DFT results

formula & system & method & remark & C11 [GPa] & C12 [GPa] & C13 [GPa] & C33 [GPa] & C44 [GPa] \\
\hline
wurtzite AlN with Zn on 8.33% of the cation sites and Ti on 8.33% of the cation sites & stress-free, one quasi-random Al40Zn4Ti4N48 cell, single domain & DFT-LDA & not checked against measurements & 365 & 149 & 123 & 318 & 104 \\